Calculated properties

Calculations on Nb2O9Pb3Zr in Cm, no. 8 with r²SCAN yield a formation energy of -2.39 eV atom⁻¹.